Simulation summary

Calculations on AlWMo in Imm2 (16 GPa) with PBE yield a longest distance from Mo to its first shell of neighbours of 2.835 Å and a change in volume of -6.293 %.